Relaxed structures from a DFT study of a Ga vacancy near the interface of SiO2 on the polar faces of GaN

They can include metastable forms and reference structures, such as a clean host or a free molecule. Learned potentials proposed many of the starting structures, and made any amorphous part.

A periodic cell (Ga78H6N75O73Si33, net moment 1 μB), relaxed in r2SCAN:
265
Lattice="11.4786 0 0 -0.4415 11.4701 0 0.483 -0.349 25.1699" pbc="T T T"
N 2.283 8.884 0.419
N 8.447 7.242 0.489
N 4.59 11.149 0.566
N 9.373 4.218 0.673
N 6.243 4.921 0.719
N 3.217 5.771 0.687
N 0.106 6.509 0.696
N 5.403 8.057 0.653
N 1.872 0.49 0.847
N 1.005 3.506 0.829
N 10.699 9.599 0.807
N 7.716 10.393 0.805
N 10.31 1.224 0.883
N 7.193 1.963 0.866
N 4.105 2.765 0.945
Ga 8.009 5.47 1.249
Ga 1.871 7.093 1.243
Ga 10.246 7.77 1.234
Ga 4.065 9.388 1.192
Ga 3.715 0.921 1.316
Ga 11.113 4.771 1.348
Ga 4.992 6.245 1.344
Ga 7.191 8.59 1.303
Ga 1.014 10.122 1.319
Ga 6.752 0.151 1.354
Ga 8.971 2.468 1.415
Ga 2.758 4.037 1.42
Ga 0.556 1.745 1.488
Ga 5.879 3.225 1.502
Ga 9.445 10.926 1.471
N 8.064 5.535 3.233
N 1.899 7.085 3.216
N 10.252 7.817 3.218
N 7.193 8.577 3.25
N 4.093 9.356 3.187
N 6.757 0.162 3.313
N 3.683 0.931 3.299
N 11.147 4.763 3.302
N 4.99 6.296 3.281
N 1.023 10.109 3.27
N 0.585 1.723 3.403
N 8.956 2.479 3.363
N 5.878 3.231 3.41
N 2.769 4.02 3.351
N 9.418 10.888 3.391
Ga 1.918 0.423 3.939
Ga 3.22 5.818 3.924
Ga 0.123 6.566 3.88
Ga 8.511 7.301 3.916
Ga 5.419 8.089 3.898
Ga 2.354 8.848 3.906
Ga 10.74 9.581 3.926
Ga 7.637 10.354 3.948
Ga 4.548 11.118 3.926
Ga 10.29 1.213 4.002
Ga 7.199 1.94 3.988
Ga 4.094 2.719 3.971
Ga 1.001 3.519 3.986
Ga 9.377 4.279 3.952
Ga 6.32 5.038 3.957
N 0.141 6.572 5.843
N 1.911 0.432 5.892
N 10.302 1.208 5.943
N 7.199 1.955 5.925
N 4.105 2.734 5.918
N 1.008 3.51 5.92
N 9.385 4.28 5.902
N 6.32 5.041 5.897
N 3.24 5.816 5.865
N 8.523 7.317 5.875
N 5.444 8.086 5.862
N 2.366 8.856 5.861
N 10.757 9.606 5.873
N 7.648 10.361 5.901
N 4.561 11.125 5.885
Ga 6.767 0.167 6.535
Ga 3.677 0.933 6.513
Ga 0.602 1.714 6.545
Ga 8.963 2.486 6.537
Ga 5.886 3.259 6.536
Ga 2.782 4.043 6.508
Ga 11.158 4.799 6.513
Ga 1.91 7.074 6.506
Ga 10.289 7.835 6.517
Ga 4.13 9.342 6.544
Ga 1.04 10.118 6.521
Ga 9.426 10.871 6.516
Ga 8.066 5.552 6.576
Ga 5.001 6.31 6.552
Ga 7.202 8.58 6.555
N 2.776 4.059 8.435
N 1.928 7.074 8.443
N 6.781 0.173 8.492
N 3.686 0.941 8.466
N 0.622 1.716 8.522
N 8.963 2.474 8.473
N 5.892 3.26 8.486
N 11.159 4.804 8.453
N 8.058 5.55 8.528
N 5.017 6.295 8.499
N 10.301 7.869 8.46
N 7.225 8.589 8.515
N 4.151 9.343 8.497
N 1.061 10.136 8.482
N 9.445 10.876 8.465
Ga 4.088 2.772 9.014
Ga 1.954 0.422 9.131
Ga 10.289 1.198 9.066
Ga 7.199 1.97 9.12
Ga 1.026 3.562 9.074
Ga 9.397 4.269 9.109
Ga 0.151 6.6 9.072
Ga 2.367 8.832 9.112
Ga 10.781 9.628 9.131
Ga 7.684 10.365 9.087
Ga 4.571 11.14 9.08
Ga 6.298 5.033 9.229
Ga 3.251 5.817 9.166
Ga 8.557 7.326 9.195
Ga 5.491 8.041 9.243
N 4.022 2.778 10.899
N 10.332 1.199 11.009
N 0.986 3.559 11.042
N 9.396 4.197 11.017
N 0.17 6.617 10.974
O 7.795 10.618 10.958
N 7.172 1.947 11.085
N 3.229 5.781 11.087
N 8.427 7.087 11.093
N 5.385 8.009 11.14
N 2.356 8.854 11.06
N 10.845 9.698 11.088
N 4.569 11.149 11.074
N 1.987 0.466 11.249
N 6.211 4.944 11.255
Ga 0.598 1.761 11.374
Ga 4.161 9.309 11.43
Ga 3.795 1.063 11.645
Ga 5.753 3.132 11.642
Ga 11.119 4.86 11.613
Ga 6.801 0.143 11.655
Ga 8.977 2.452 11.674
Ga 2.761 4.04 11.75
Ga 9.505 10.902 11.746
Ga 8.013 5.36 11.797
Ga 1.925 7.034 11.783
Ga 10.524 7.924 11.792
Ga 1.123 10.104 11.835
Ga 4.949 6.342 11.927
N 8.728 7.713 12.277
O 4.914 1.987 13.151
H 2.74 3.823 13.269
H 1.761 6.964 13.296
O 8.988 2.125 13.448
O 11.083 5.278 13.367
O 6.325 11.105 13.381
O 8.392 5.04 13.527
O 9.666 11.164 13.532
O 1.319 9.656 13.604
O 4.765 6.352 13.783
Si 9.783 5.278 14.297
Si 9.582 0.963 14.376
Si 4.971 2.386 14.719
Si 6.947 -0.114 14.91
O 6.141 3.482 14.876
Si 2.187 9.361 14.91
O 3.097 8.02 14.986
O 3.263 10.621 14.999
Si 3.917 6.607 15.124
O 9.706 6.666 15.186
O 2.861 5.357 15.343
O 8.343 0.466 15.358
O 10.725 1.56 15.361
O 3.564 2.755 15.389
O 9.983 4.12 15.408
O 5.553 0.959 15.479
O 1.002 3.399 15.793
O 5.804 10.206 15.824
Si 2.524 3.908 15.971
O 7.43 5.682 15.99
Si 10.926 3.014 16.063
Si 4.381 10.953 16.08
Si 6.837 4.179 16.185
O 1.339 9.434 16.266
Si 8.612 6.77 16.356
O 4.787 6.714 16.543
O 8.191 8.336 16.585
O 7.87 3.106 16.802
O 10.364 9.856 16.92
O 5.618 4.344 17.247
Si 8.897 9.476 17.504
Si 0.371 9.566 17.525
O 10.378 2.938 17.614
O 2.731 3.967 17.551
O 3.874 10.957 17.568
O 7.909 10.739 17.736
Si 5.294 5.831 17.835
O 9.172 6.313 17.814
Si 8.82 2.984 18.124
O 0.429 8.18 18.377
O 0.861 10.801 18.482
O 6.654 6.281 18.648
O 8.468 1.624 18.914
Si 2.748 4.81 18.914
O 4.106 5.707 18.928
Si 7.88 0.131 19.041
O 1.468 5.791 19.042
Si 8.196 5.832 19.024
O 9.243 9.006 19.019
Si 4.712 -0.143 19.119
O 6.282 0.16 19.117
O 8.425 4.221 19.11
O 3.93 1.235 19.4
Si 0.968 7.233 19.578
Si 1.07 -0.193 20.029
O 2.733 3.662 20.036
O 3.866 10.054 20.033
O 2.255 7.947 20.25
O 1.55 1.327 20.339
Si 9.342 9.966 20.334
O 10.54 11.055 20.337
Si 2.986 2.115 20.392
O 8.638 6.508 20.42
O 7.994 10.859 20.376
O 11.256 6.973 20.663
Si 2.74 9.319 20.953
O 1.474 10.325 21.022
Si 9.79 7.251 21.284
O 9.55 8.848 21.459
O 3.813 2.226 21.77
O 5.34 0.091 22.278
O 3.185 8.95 22.469
Si 4.793 1.498 22.815
O 9.646 6.706 22.823
O 5.72 8.987 23.353
O 4.92 4.512 23.465
O 11.068 4.584 23.51
O 2.323 5.075 23.528
O 1.08 7.666 23.503
O 9.773 2.24 23.591
O 6.011 2.266 23.564
O 8.352 4.411 23.599
O 6.968 6.592 23.63
O 1.131 1.22 23.711
Ga 5.593 10.729 23.728
O 7.782 -0.227 23.755
O 4.267 6.944 23.774
Si 2.243 8.719 23.792
O 8.333 8.662 23.781
O 9.91 10.683 23.781
Ga 6.593 4.034 23.947
Ga 0.748 5.906 23.909
Si 8.521 7.077 23.924
O 1.589 10.217 23.868
O 3.716 0.983 23.978
Si 9.784 3.78 24.02
Ga 10.861 0.918 24.084
Si 3.773 5.415 24.061
Si 5.727 7.593 24.053
Si 8.445 10.197 24.205
Si 2.293 0.287 24.264
H 7.652 1.585 25.009
H 1.496 3.103 24.976
H 11.135 9.371 24.96
H 4.678 2.45 25.101

A periodic cell (Ga78H6N75O73Si33, charge +1), relaxed in r2SCAN:
265
Lattice="11.4786 0 0 -0.4415 11.4701 0 0.483 -0.349 25.1699" pbc="T T T"
N 2.287 8.883 0.42
N 8.451 7.241 0.496
N 4.595 11.15 0.567
N 9.378 4.218 0.68
N 6.247 4.922 0.723
N 3.221 5.772 0.69
N 0.11 6.509 0.7
N 5.407 8.057 0.655
N 1.877 0.49 0.849
N 1.009 3.506 0.832
N 10.703 9.598 0.812
N 7.721 10.393 0.814
N 10.315 1.223 0.888
N 7.198 1.963 0.87
N 4.11 2.765 0.947
Ga 8.013 5.468 1.247
Ga 1.875 7.094 1.239
Ga 10.249 7.769 1.232
Ga 4.069 9.389 1.185
Ga 3.72 0.921 1.31
Ga 11.118 4.772 1.346
Ga 4.997 6.246 1.34
Ga 7.195 8.589 1.301
Ga 1.02 10.122 1.314
Ga 6.757 0.151 1.35
Ga 8.977 2.467 1.413
Ga 2.763 4.037 1.415
Ga 0.561 1.744 1.486
Ga 5.884 3.225 1.5
Ga 9.451 10.926 1.473
N 8.07 5.535 3.239
N 1.904 7.085 3.219
N 10.258 7.817 3.225
N 4.1 9.355 3.188
N 6.764 0.161 3.317
N 3.689 0.93 3.3
N 11.152 4.764 3.307
N 4.996 6.297 3.284
N 7.2 8.576 3.255
N 1.029 10.109 3.272
N 0.591 1.723 3.406
N 8.962 2.479 3.368
N 5.883 3.229 3.414
N 2.774 4.019 3.351
N 9.425 10.887 3.399
Ga 1.924 0.422 3.932
Ga 9.383 4.278 3.947
Ga 6.326 5.037 3.949
Ga 3.226 5.817 3.914
Ga 0.13 6.566 3.875
Ga 8.517 7.301 3.913
Ga 5.425 8.089 3.891
Ga 2.361 8.849 3.898
Ga 10.748 9.58 3.923
Ga 7.643 10.354 3.943
Ga 4.555 11.117 3.919
Ga 10.297 1.213 3.998
Ga 7.205 1.939 3.984
Ga 4.099 2.718 3.964
Ga 1.008 3.519 3.979
N 1.918 0.432 5.894
N 10.31 1.209 5.949
N 7.207 1.953 5.928
N 4.11 2.733 5.918
N 1.014 3.511 5.921
N 9.39 4.281 5.907
N 6.327 5.038 5.899
N 3.247 5.814 5.861
N 0.148 6.573 5.852
N 8.53 7.316 5.885
N 5.453 8.085 5.865
N 2.376 8.858 5.861
N 10.766 9.605 5.882
N 7.657 10.359 5.907
N 4.57 11.124 5.886
Ga 6.775 0.166 6.528
Ga 3.686 0.931 6.502
Ga 0.612 1.716 6.537
Ga 8.969 2.487 6.531
Ga 5.891 3.254 6.524
Ga 2.788 4.042 6.498
Ga 11.164 4.796 6.504
Ga 5.007 6.308 6.538
Ga 1.924 7.077 6.49
Ga 10.297 7.836 6.509
Ga 7.208 8.581 6.545
Ga 4.139 9.343 6.534
Ga 1.051 10.119 6.513
Ga 9.434 10.873 6.509
Ga 8.07 5.548 6.565
N 2.78 4.058 8.433
N 1.948 7.081 8.432
N 6.795 0.169 8.495
N 3.697 0.935 8.462
N 0.634 1.72 8.527
N 8.97 2.479 8.478
N 5.896 3.253 8.482
N 11.161 4.804 8.456
N 8.058 5.551 8.539
N 5.024 6.291 8.491
N 10.309 7.871 8.48
N 7.234 8.587 8.529
N 4.165 9.341 8.497
N 1.073 10.135 8.488
N 9.456 10.88 8.471
Ga 4.09 2.766 9.003
Ga 0.181 6.596 9.037
Ga 1.967 0.427 9.12
Ga 10.301 1.207 9.053
Ga 7.205 1.967 9.113
Ga 1.032 3.566 9.071
Ga 9.4 4.269 9.104
Ga 3.259 5.813 9.15
Ga 8.563 7.325 9.143
Ga 2.384 8.835 9.109
Ga 10.795 9.644 9.117
Ga 7.697 10.371 9.089
Ga 4.583 11.14 9.075
Ga 6.289 5.019 9.212
Ga 5.488 8.034 9.224
N 4.01 2.765 10.889
N 0.216 6.62 10.94
N 10.348 1.224 11
N 9.379 4.232 11.027
O 7.821 10.6 10.973
N 7.18 1.946 11.084
N 0.978 3.58 11.054
N 3.246 5.776 11.074
N 5.434 7.99 11.135
N 2.394 8.859 11.066
N 10.876 9.742 11.102
N 4.59 11.145 11.072
N 6.17 4.915 11.247
N 8.405 7.041 11.193
N 2 0.478 11.255
Ga 0.615 1.776 11.375
Ga 4.211 9.303 11.427
Ga 3.808 1.054 11.648
Ga 5.732 3.099 11.639
Ga 11.118 4.884 11.616
Ga 6.82 0.141 11.662
Ga 8.985 2.452 11.668
Ga 2.769 4.039 11.746
Ga 10.7 7.988 11.734
Ga 1.974 7.033 11.776
Ga 1.183 10.134 11.848
Ga 9.524 10.952 11.75
Ga 7.924 5.225 11.866
Ga 4.94 6.334 11.933
N 8.968 7.412 12.24
O 4.914 1.985 13.148
H 2.754 3.836 13.265
O 10.973 5.471 13.315
H 1.758 6.949 13.281
O 8.995 2.126 13.437
O 6.327 11.079 13.378
O 9.656 11.163 13.539
O 8.321 4.994 13.586
O 1.284 9.613 13.602
O 4.761 6.369 13.784
Si 9.727 5.321 14.312
Si 9.57 0.967 14.386
Si 4.962 2.38 14.724
Si 6.929 -0.122 14.911
O 6.121 3.484 14.885
Si 2.164 9.345 14.918
O 3.064 7.999 14.988
O 3.248 10.6 14.982
Si 3.905 6.598 15.133
O 9.632 6.697 15.199
O 2.862 5.336 15.324
O 8.32 0.476 15.35
O 10.706 1.567 15.37
O 3.551 2.738 15.386
O 10.026 4.142 15.363
O 5.538 0.944 15.463
O 1.004 3.385 15.783
O 5.785 10.195 15.816
Si 2.521 3.897 15.977
O 7.386 5.697 16.006
Si 10.925 3.024 16.063
Si 4.36 10.939 16.074
Si 6.812 4.185 16.198
O 1.314 9.443 16.265
Si 8.555 6.791 16.389
O 4.767 6.704 16.55
O 8.14 8.354 16.608
O 7.874 3.131 16.791
O 10.338 9.846 16.911
O 5.597 4.337 17.263
Si 8.873 9.49 17.515
Si 0.344 9.566 17.529
O 10.367 2.971 17.606
O 2.72 3.971 17.553
O 3.852 10.957 17.558
O 7.894 10.76 17.734
O 9.14 6.325 17.829
Si 5.271 5.825 17.852
Si 8.81 3 18.125
O 0.409 8.175 18.368
O 0.827 10.8 18.486
O 6.629 6.28 18.663
O 8.455 1.638 18.905
Si 2.724 4.809 18.923
O 4.08 5.707 18.94
Si 7.861 0.148 19.041
O 1.441 5.787 19.04
Si 8.171 5.838 19.045
O 9.226 9.024 19.027
Si 4.693 -0.137 19.113
O 6.262 0.172 19.102
O 8.407 4.228 19.117
O 3.909 1.24 19.388
Si 0.95 7.234 19.574
Si 1.05 -0.195 20.038
O 2.706 3.658 20.04
O 3.848 10.061 20.025
O 2.245 7.944 20.235
Si 9.319 9.98 20.346
O 1.539 1.32 20.352
Si 2.972 2.112 20.395
O 8.618 6.515 20.435
O 7.972 10.875 20.377
O 10.52 11.065 20.353
O 11.239 6.987 20.661
Si 2.727 9.315 20.945
O 1.453 10.311 21.02
Si 9.776 7.262 21.29
O 9.523 8.857 21.467
O 3.814 2.225 21.764
O 5.341 0.093 22.275
O 3.18 8.943 22.458
Si 4.795 1.501 22.812
O 9.649 6.711 22.829
O 5.718 8.988 23.354
O 4.922 4.513 23.468
O 11.071 4.581 23.516
O 2.324 5.075 23.533
O 1.077 7.667 23.51
O 9.77 2.237 23.603
O 6.013 2.267 23.564
O 8.357 4.417 23.609
O 6.968 6.59 23.633
O 1.133 1.221 23.717
Ga 5.598 10.731 23.72
O 7.787 -0.227 23.764
O 4.268 6.946 23.777
Si 2.246 8.718 23.786
O 8.327 8.659 23.796
O 9.915 10.678 23.79
Ga 6.597 4.035 23.944
Ga 0.749 5.907 23.907
Si 8.521 7.073 23.929
O 1.598 10.218 23.87
O 3.719 0.988 23.979
Si 9.787 3.779 24.024
Ga 10.863 0.916 24.083
Si 3.774 5.416 24.061
Si 5.729 7.594 24.052
Si 8.448 10.195 24.212
Si 2.298 0.288 24.263
H 7.659 1.586 25.013
H 1.498 3.103 24.978
H 11.137 9.37 24.965
H 4.686 2.45 25.103

A periodic cell (Ga78H6N75O73Si33, charge +1), relaxed in r2SCAN:
265
Lattice="11.4786 0 0 -0.4415 11.4701 0 0.483 -0.349 25.1699" pbc="T T T"
N 2.283 8.861 0.413
N 8.445 7.22 0.485
N 5.402 8.034 0.643
N 4.588 11.124 0.556
N 9.371 4.195 0.666
N 6.241 4.899 0.714
N 3.219 5.748 0.675
N 0.106 6.487 0.683
N 1.868 0.465 0.84
N 1.003 3.481 0.818
N 10.695 9.574 0.799
N 7.712 10.37 0.799
N 10.307 1.201 0.875
N 7.189 1.94 0.861
N 4.103 2.741 0.938
Ga 8.007 5.446 1.235
Ga 1.871 7.07 1.225
Ga 10.243 7.745 1.217
Ga 4.064 9.365 1.177
Ga 6.748 0.127 1.34
Ga 3.712 0.896 1.297
Ga 11.112 4.748 1.328
Ga 4.991 6.224 1.331
Ga 7.187 8.567 1.29
Ga 1.011 10.097 1.303
Ga 8.968 2.444 1.399
Ga 2.756 4.014 1.401
Ga 0.553 1.721 1.473
Ga 5.876 3.202 1.491
Ga 9.442 10.903 1.457
N 8.059 5.51 3.225
N 1.896 7.059 3.204
N 10.248 7.79 3.208
N 7.187 8.551 3.242
N 4.089 9.329 3.18
N 6.751 0.136 3.306
N 3.678 0.905 3.288
N 2.766 3.994 3.337
N 11.143 4.735 3.289
N 4.987 6.272 3.274
N 1.018 10.081 3.26
N 0.58 1.695 3.392
N 8.949 2.453 3.354
N 5.873 3.206 3.405
N 9.411 10.861 3.383
Ga 1.914 0.394 3.919
Ga 9.372 4.253 3.929
Ga 6.315 5.014 3.941
Ga 3.216 5.791 3.904
Ga 0.121 6.538 3.855
Ga 8.505 7.276 3.896
Ga 5.413 8.064 3.884
Ga 2.349 8.822 3.889
Ga 10.735 9.555 3.905
Ga 7.629 10.328 3.931
Ga 4.542 11.092 3.91
Ga 10.285 1.187 3.981
Ga 7.193 1.913 3.972
Ga 4.088 2.692 3.953
Ga 0.999 3.491 3.961
N 0.138 6.539 5.827
N 1.904 0.4 5.88
N 10.293 1.18 5.931
N 7.189 1.925 5.917
N 4.097 2.704 5.908
N 1.006 3.477 5.901
N 9.376 4.253 5.889
N 6.315 5.016 5.894
N 3.236 5.786 5.851
N 8.515 7.292 5.865
N 5.437 8.059 5.861
N 2.357 8.828 5.852
N 10.747 9.578 5.86
N 7.636 10.33 5.895
N 4.55 11.097 5.878
Ga 6.755 0.138 6.517
Ga 3.667 0.905 6.497
Ga 0.597 1.683 6.517
Ga 8.954 2.458 6.511
Ga 5.876 3.231 6.513
Ga 2.776 4.014 6.487
Ga 11.155 4.761 6.476
Ga 8.063 5.529 6.548
Ga 4.99 6.284 6.534
Ga 1.908 7.044 6.478
Ga 10.287 7.804 6.479
Ga 7.194 8.55 6.54
Ga 4.118 9.316 6.529
Ga 1.029 10.088 6.501
Ga 9.413 10.842 6.49
N 2.768 4.031 8.422
N 11.154 4.752 8.421
N 1.929 7.04 8.422
N 10.307 7.828 8.432
N 9.421 10.846 8.448
N 6.765 0.143 8.485
N 3.672 0.912 8.461
N 0.613 1.679 8.499
N 8.951 2.449 8.459
N 5.88 3.237 8.474
N 8.059 5.529 8.529
N 5.005 6.269 8.493
N 7.215 8.553 8.527
N 4.131 9.315 8.493
N 1.037 10.101 8.476
Ga 10.281 1.169 9.025
Ga 4.076 2.743 8.997
Ga 1.023 3.516 9.048
Ga 0.169 6.532 9.016
Ga 1.938 0.386 9.115
Ga 7.184 1.943 9.092
Ga 9.402 4.235 9.071
Ga 2.343 8.798 9.098
Ga 10.758 9.611 9.099
Ga 7.665 10.343 9.082
Ga 4.554 11.112 9.069
Ga 6.289 5.007 9.188
Ga 3.239 5.785 9.157
Ga 8.548 7.301 9.177
Ga 5.462 8.018 9.225
N 4.015 2.758 10.89
N 0.111 6.57 10.933
N 10.323 1.165 10.969
N 0.982 3.511 11.021
N 9.408 4.181 11.002
N 2.321 8.815 11.045
O 7.759 10.587 10.963
N 7.162 1.938 11.058
N 3.197 5.766 11.084
N 5.391 7.997 11.135
N 10.72 9.565 11.108
N 4.544 11.123 11.076
N 1.942 0.391 11.23
N 6.249 4.97 11.242
Ga 10.068 7.721 11.186
Ga 0.59 1.715 11.358
Ga 4.125 9.279 11.42
Ga 6.769 0.14 11.647
Ga 3.75 1.028 11.612
Ga 8.974 2.397 11.622
Ga 5.744 3.115 11.639
Ga 11.153 4.816 11.613
Ga 2.747 4.018 11.746
Ga 9.477 10.889 11.731
Ga 8.043 5.246 11.784
Ga 1.844 7.019 11.781
Ga 1.034 9.997 11.843
Ga 4.905 6.339 11.923
O 4.951 2.057 13.145
H 2.711 3.809 13.263
H 1.735 6.959 13.295
N 8.341 8.475 13.269
O 9.007 2.227 13.414
O 11.196 5.23 13.369
O 6.341 11.191 13.391
O 8.536 5.505 13.455
O 9.628 11.235 13.504
O 1.339 9.691 13.612
N 7.348 8.434 13.723
O 4.794 6.325 13.772
Si 9.918 5.38 14.308
Si 9.578 1.048 14.353
Si 4.999 2.469 14.711
Si 6.943 -0.009 14.922
O 6.199 3.544 14.855
O 3.173 8.074 14.907
Si 2.228 9.396 14.902
O 3.283 10.674 14.999
Si 3.952 6.648 15.11
O 8.342 0.583 15.347
O 10.744 1.623 15.32
O 9.939 4.138 15.335
O 2.863 5.434 15.349
O 9.882 6.705 15.279
O 3.586 2.848 15.361
O 5.554 1.037 15.481
O 0.997 3.492 15.771
O 5.828 10.296 15.834
Si 10.928 3.075 16.032
Si 2.528 3.978 15.963
O 7.547 5.698 15.967
Si 4.389 11.015 16.09
Si 6.888 4.222 16.184
O 1.411 9.416 16.276
Si 8.721 6.774 16.405
O 4.837 6.769 16.515
O 8.272 8.333 16.601
O 7.881 3.124 16.811
O 10.43 9.864 16.904
O 5.652 4.406 17.214
O 2.745 4.003 17.541
Si 8.97 9.493 17.508
Si 0.429 9.565 17.526
O 10.388 3.008 17.581
O 3.884 11.002 17.575
O 7.98 10.756 17.715
Si 5.327 5.886 17.817
O 9.238 6.304 17.864
Si 8.839 3.007 18.128
O 0.464 8.177 18.372
O 0.909 10.8 18.484
O 6.695 6.319 18.625
O 8.52 1.633 18.901
Si 2.788 4.838 18.911
O 4.133 5.755 18.898
Si 7.933 0.138 19.024
Si 8.217 5.844 19.049
O 9.313 9.028 19.021
Si 4.761 -0.134 19.129
O 6.334 0.151 19.084
O 8.425 4.23 19.125
O 1.501 5.802 19.068
O 4.001 1.248 19.438
Si 0.992 7.245 19.59
Si 1.12 -0.166 20.024
O 2.818 3.685 20.026
O 3.92 10.048 20.025
O 1.584 1.366 20.296
O 2.267 7.977 20.262
Si 9.394 9.982 20.343
Si 3.027 2.135 20.394
O 8.643 6.526 20.442
O 8.044 10.872 20.363
O 10.595 11.067 20.351
O 11.27 6.98 20.662
Si 2.781 9.343 20.957
O 1.546 10.385 21.029
Si 9.81 7.263 21.295
O 9.578 8.86 21.469
O 3.803 2.232 21.801
O 5.351 0.088 22.261
O 3.208 8.964 22.477
Si 4.793 1.483 22.82
O 9.667 6.703 22.83
O 5.73 8.966 23.341
O 4.931 4.505 23.447
O 11.072 4.557 23.503
O 2.327 5.045 23.519
O 1.101 7.636 23.482
O 6.004 2.248 23.583
O 9.767 2.217 23.586
O 8.356 4.4 23.593
O 6.97 6.571 23.621
O 1.131 1.198 23.704
Ga 5.592 10.708 23.707
O 7.78 -0.245 23.752
O 4.264 6.929 23.764
O 8.33 8.64 23.778
Si 2.25 8.7 23.782
O 9.908 10.662 23.779
Ga 6.597 4.018 23.938
Ga 0.753 5.882 23.891
Si 8.523 7.055 23.918
O 1.569 10.186 23.87
O 3.721 0.936 23.976
Si 9.785 3.759 24.009
Si 3.776 5.395 24.044
Si 5.729 7.572 24.039
Ga 10.86 0.898 24.07
Si 8.442 10.176 24.198
Si 2.289 0.256 24.254
H 7.645 1.563 25.004
H 1.494 3.077 24.964
H 11.132 9.349 24.952
H 4.688 2.428 25.094
